La-doped layered hexagonal Al0.83Sc0.17N (8.33% of cation sites, layers held flat), stress-free, one quasi-random Al36Sc8La4N48 cell; LDA (remark: not checked against measurements); a-axis lattice parameter: 3.434 Å; lattice constant c: 4.285 Å
Rh (metallic rhodium) (Fm-3m), substitutional-interstitial Al-O pair (Al on the Rh site), 108-site supercell, 3.22 Å apart, sharing 2 host neighbours, O beside 4 Rh; r²SCAN; minimum O-Rh distance: 1.91 Å
gaseous AlH2Br⁻, doublet, anion of: bromodihydridoaluminium; ωB97X-D3(BJ); net Hirshfeld charge on the Al atom: -0.11 e; Hirshfeld charge on each H atom: -0.23 e; net Hirshfeld charge on the Br atom: -0.42 e; unpaired spin population on aluminum from Hirshfeld analysis: 0.82; integrated spin density on each H atom (Hirshfeld partitioning): 0.06; unpaired spin population on bromine from Hirshfeld analysis: 0.07
C + In system (two neutral atoms in free space), lowest electronic state found, classical scattering by the repulsive part of the potential, by centre-of-mass energy; scalar-relativistic r2SCAN (remark: not checked against measurements); σMT(E = 100 eV): 2.68 Å²; σMT(E = 300 eV): 1.54 Å²; σMT(E = 1000 eV): 0.747 Å²; σMT(E = 3000 eV): 0.325 Å²